Simulation summary

N on O's site next to a vacancy of Ga in β-Ga2O3 in C2/m (on the Ga site with 4 O neighbours at a mean 1.84 Å and the O site with 3 Ga neighbours at a mean 1.87 Å, net spin 0 μB at charge -2 and 1 μB at charge -3) was studied in r2SCAN meta-GGA (remark: one charge is never the lowest (negative U); a lower electronic state was found; the pair isn't bound at some charges; from an extrapolated curve; such values missed their lab check), where its Franck–Condon shift d<sub>FC</sub> in charge state -3, from the geometry of charge state -2 equals 3.55 eV.
Within rev-vdW-DF2//r2SCAN+rVV10, the reaction O-H* + Ti(C5Me5)(OMe)3 → O-Ti(OMe)3* + C5Me5H (first ligand exchange) on α-cristobalite SiO<sub>2</sub>(101) surface with 4.9 single silanol groups/nm² (1.63 nm² cell) (remark: r2SCAN+rVV10 missed its lab check on barriers) is found to have a barrier height ΔE‡ referenced to the adsorbed reactant state of 1.18 eV, a ΔE‡ relative to separated reactants of -0.02 eV and a reverse activation barrier E<sub>a</sub>,r with respect to the adsorbed products of 0.66 eV.
Within r2SCAN+rVV10, polar orthorhombic (Pca21) HfO2 with Mg on 6.25% of the cation sites and compensating vacancies on 3.12% of the O sites (clamped to the polar phase's (111) plane at -2% biaxial strain, in its own lowest orientation, one quasi-random Hf30Mg2O62 cell) (remark: not checked against measurements) is found to have a film energy relative to the polar orthorhombic phase (Pca2_1) film of 0.0 meV per formula unit.
Within HSE06 hybrid DFT, N on O's site next to Si on Hf's site in HfZrO4 in Pc (polar orthorhombic phase, Hf and Zr in alternate (001) planes, charge 0, spin 1/2, on the O site with 2 Hf and 1 Zr at a mean 2.11 Å, about C1 symmetry, nucleus: Si with 4 O at 1.68 to 1.98 Å and 1 N at 1.83 Å, part of the defect, 1.83 Å from the atom with the most spin) (remark: this charge is never the stable one; the isotropic part lacks core polarization) is found to have a ²⁹Si A-tensor principal component of least magnitude of 39.5 MHz, a ²⁹Si A-tensor principal component of second-largest magnitude of 41.0 MHz and a largest-magnitude principal component of A(²⁹Si) of 42.8 MHz.
W on Si's site at the Si core of the basal 90° Shockley partial in SiC in P63mc (4H polytype, Burgers vector 1/3⟨1-100⟩, line along ⟨11-20⟩, glide plane (0001), core structure: glide set, with the single-period reconstruction, one defect per 12.3 Å of line) was studied in HSE06 on r2SCAN geometries (remark: the same calculation in r2SCAN missed its lab check in Si), where its binding energy to the dislocation (positive = attractive) for a mid-gap Fermi level, charge state 0 at the core and +1 in the bulk equals 1.02 eV, its E<sub>b</sub> to the dislocation (q = +1, E<sub>b</sub> > 0 attractive) equals 1.02 eV and its E<sub>b</sub> to the dislocation (q = 0, E<sub>b</sub> > 0 attractive) equals 1.14 eV.
The Na<sub>Al</sub> defect in wurtzite aluminium nitride (charge -2) was studied in PBEsol (partly with r2SCAN force constants) + T-matrix (remark: not checked against measurements; the defect's scattering is probably a little low; a charged defect's resonance can depend on the cell's size), where its f<sub>res</sub>,min from the phonon scattering phase shifts, sharp or broad resonance equals 5.0 THz.
Within DFT (PBEsol), randomly placed Ge atoms on Ru sites in elemental ruthenium (Ru) in #194 (6.2 per 100 lattice sites) is found to have an electronic density of states at the Fermi energy, N(E<sub>F</sub>) of 0.81 states/(eV atom).
Si on Hf's site next to W on Hf's site in monoclinic HfO2 in P21/c (charge 0, C1 symmetry) was studied in r2SCAN meta-GGA, where its average Si–O bond length over 3 bonds to the defect Si equals 1.667 Å and its total spin magnetic moment equals 2 μ_B.
aqueous-phase scission of the silicon–oxygen bond in Si(OSiH<sub>3</sub>)(OH)<sub>2</sub>-OSiH<sub>3</sub> (a molecular model for SiO<sub>2</sub>) by the HF<sub>2</sub>⁻ ion (1 further explicit water, etchant at 1 mol/L, associative path) was studied in DLPNO-CCSD(T)/CBS//B3LYP-D4 plus ωB97M-V/SMD solvation (remark: this method missed its lab check; with so few waters the barrier may be far off), where its Gibbs free energy of activation ΔG‡ at 25 °C for the greatest climb from the reactants or any previously reached minimum equals 41.8 kJ mol⁻¹ and its log10 of the reaction rate per bond in 1/s from the Eyring equation at 25 °C with 1 M etchant equals 5.5.
Within r2SCAN meta-GGA, an O atom (bonded to 3 In and 1 Zn at 2.02 to 2.18 Å) in amorphous phase of In-Ga-Zn-O with 5:1:6 cation stoichiometry (defect-free, quenched sample 6) (remark: such values missed their lab check; a learned potential made the glass) is found to have a ¹⁷O QCC (C_Q) of 2.05 MHz and an electric field gradient asymmetry parameter of 0.77.
Within rev-vdW-DF2, the band of the N-H stretch of NH bonded to three Mo (one mode per cell) at the reacting site after the step NH2* → NH* + H* (earlier: NH2 is adsorbed alone) on bare Mo(110) (1.1 nm² cell) (remark: not checked against measurements; the product may have lower forms) is found to have an IR intensity per cell with the field normal to the surface of 18 km/mol.
Within HSE06-D3(BJ)//r2SCAN+rVV10, the etch step (*Ge)(*GeF)2GeF + HF(g) → (*GeF)2GeF2 + *GeH (HF breaking the Ge-Ge back bond) on Ge(110), with one F on each top Ge atom (1.36 nm² cell) (remark: its k-points omit Γ, so the gap may be too wide) is found to have a computed electronic gap of the starting thin slab model, counting surface states of 2.43 eV, a vacuum-referenced highest occupied eigenvalue of the slab prior to the step of -7.88 eV, an energy of the lowest unoccupied state of the initial slab, referenced to vacuum of -5.45 eV, a computed transition-state bandgap of the thin slab with surface states of 2.02 eV and a computed E<sub>g</sub> of the thin slab with adsorbed products, surface states included of 2.41 eV.
Within ωB97M-V/SMD//B3LYP-D4, the aqueous cleavage of the Si-O bond of Si(OH)2F-OSiH3 (a cluster model of SiO2) by HF (1 further explicit water, etchant at 1 mol/L, associative path) (remark: this method missed its lab check; in ωB97M-V/SMD it lies below a neighboring minimum, so is no barrier from that side) is found to have a free energy of the third transition state (Si-O bond breaking) with respect to the isolated reactants at 25 °C of 32.1 kJ mol⁻¹.
A hydroxyl's O at an O vacancy holding two H (charge +2) in amorphous In-Zn oxide (In:Zn = 2:1) was studied in r2SCAN ΔSCF (remark: a learned potential made the glass; some sites include a lasting rearrangement of the glass), where its 1σ of the O 1s CLS (N = 8 sites) equals 0.35 eV.
A Ga atom (bonded to 4 O; 2.69 Å from the defect) at interstitial H (charge +1; as a hydroxyl; nearest metals In at 2.6 Å, Zn at 2.7 Å, In at 2.7 Å, Ga at 2.7 Å and In at 3.0 Å) in amorphous phase of In-Ga-Zn-O with 2:1:2 cation stoichiometry was studied in HSE06 on r2SCAN geometries (remark: such values missed their lab check; a learned potential made the glass), where its nuclear quadrupole coupling constant C_Q of ⁷¹Ga equals 19.8 MHz.
Within r2SCAN meta-GGA, an O atom (of a hydroxyl; neighbours Ga at 1.95 Å (which has 5 O), In at 2.15 Å (6 O); H at 1.011 Å; 1.01 Å from the defect) at interstitial H (charge -1; as a hydroxyl; nearest metals Ga at 2.3 Å, In at 2.7 Å, Zn at 2.7 Å, In at 2.9 Å and In at 3.0 Å) in amorphous phase of In-Ga-Zn-O with 2:1:3 cation stoichiometry (remark: such values missed their lab check; a learned potential made the glass; the structure isn't a minimum in HSE06; it may ionize in a larger cell; metals trap two of the electrons, and in HSE06 such forms are almost never as stable as charge +1) is found to have a ¹⁷O QCC (C_Q) of 4.51 MHz and an electric field gradient asymmetry parameter of 0.72.